{"formula": "MnFe2Si", "sg": "Fm-3m", "case": "+2.4% uniaxial strain along [111], other dimensions held", "xc": "MACE-MPA-0 (machine-learned potential)", "total energy per atom referenced to zero strain [meV/atom]": 7.015, "stress along the uniaxial loading direction (positive for tension) [GPa]": 8.309}
{"formula": "Co2OTe", "sg": "P3m1", "xc": "PBEsol", "heat of formation [eV atom⁻¹]": -0.29}